Calculated properties

formula  symmetry  method  result
Rh2BaSi2  #15  the RPA on formation and cohesion (on r2SCAN's orbitals)  RPA cohesive energy 5.16 eV per atom; random-phase-approximation (RPA) formation energy -0.75 eV per atom
RhIn2  Fm-3m  the RPA on formation and cohesion (on r2SCAN's orbitals)  RPA cohesive energy 3.87 eV per atom